formula & space group & case & functional & remark & result & experimental value \\
\hline
Ti$_8$Fe$_6$IrPt & I4/mmm, No. 139 & - & HSE06 & - & volume 13.2 A^3/atom & - \\
Hf$_2$VSe$_3$Te$_3$ & P3m1, No. 156 & on the lattice of Hf2TaSe3Te3 & rev-vdW-DF2 & - & computed electronic band gap 0.00 eV & - \\
Fe$_2$Pt$_5$Ni$_3$ & C2/m, No. 12 & +2% uniaxial strain along [010] & PBEsol & - & cell parameter a 8.362 Å; length of lattice vector b 3.741 Å; c 8.421 Å; crystallographic density D$_x$ 15.93 g cm⁻³; mean NN distance 2.604 Å; min. Ni–1NN distance 2.588 Å & - \\
In2Ga5PBi6 & R3m & - & PET-OMAD-S (machine-learned potential) & - & isotropic shear modulus μ (Hill approximation) 15.78 GPa; Hill-averaged Young's modulus 41.87 GPa; elastic modulus C$_{11}$ 60.40 GPa; elastic modulus C$_{12}$ 29.09 GPa; elastic modulus C$_{13}$ 27.22 GPa; elastic modulus C$_{33}$ 76.44 GPa & - \\
In$_2$Al$_5$As$_4$Sb$_3$ & R3m, No. 160 & +1.5% uniaxial strain along [0001] & PBEsol & - & volume 27.2 A^3/atom & - \\
TiVB$_2$ & Pmc2$_1$, No. 26 & - & r2SCAN & - & computed electronic band gap 0.00 eV & - \\
PuPt$_2$Si$_2$ & P4/nmm, No. 129 & +1% biaxial strain in the (001) plane & vdW-DF2 & not the ground state & density of states N(E) averaged over approximately E$_F$ ± 0.2 eV 1.529 states/eV per atom; spin polarization around the Fermi energy 69.26 %; maximum site-projected spin moment 5.081 μB & - \\
Fe$_3$Co$_3$Pt$_2$ & Fmmm, No. 69 & -2.25% biaxial strain in the (010) plane & PBEsol & - & magnetization M 1.67 μ_B/atom & - \\
Pb$_6$MoW$_3$O$_{18}$ & R3, No. 146 & - & MACE-MPA-0 (machine-learned potential) & - & volume 17.6 A^3/atom & - \\
PbZrO$_3$ & R$\bar{3}$c, No. 167 & - & HSE06+BSE & - & reflectance R at λ = 589 nm 20.19 %; real refractive index (589 nm) 2.632 & PbZrO3 (Pbam): refractive index 2.2 (at 589 nm, greatest principal value) \\
Ag$_3$Bi$_2$ & C2/m, No. 12 & on the lattice of Ag3In2 & r2SCAN & - & mean NN distance 2.754 Å; mean bond length between the Bi site and its 13 nearest neighbours 3.185 Å & - \\
MoCoCu$_2$ & P4/mmm, No. 123 & - & r2SCAN & doubtful: it relaxed to a cell whose proportions differ from the given one's by over 8% & computed electronic band gap 0.00 eV & - \\
LuOBr & Pmmn, No. 59 & on the lattice of ScOBr & r2SCAN+D3(BJ) & - & m$_e$* 0.70 m0 & - \\
Kr & Fm$\bar{3}$m, No. 225 & at 6 GPa & BEEF-vdW & - & energy at which optical absorption first reaches 10 per micrometre 8.786 eV; reflectance R at λ = 589 nm 5.449 %; real refractive index (589 nm) 1.609; extinction coefficient k at 589 nm 0.000; real refractive index (193 nm) 1.765; extinction coefficient k at 193 nm 0.000 & Kr (solid, Fm-3m) at ambient pressure: refractive index 1.346 (at 546.1 nm, solid at the triple point) \\
IrCoGa$_2$ & P4/mmm, No. 123 & - & TASK & - & magnetization M 0.15 μ_B/atom & - \\
C$_8$H$_4$As$_2$ & P2$_1$/c, No. 14 & at 2 GPa & r2SCAN+D3(BJ) & - & orientationally averaged effective hole mass (harmonic average) 0.926 m0 & - \\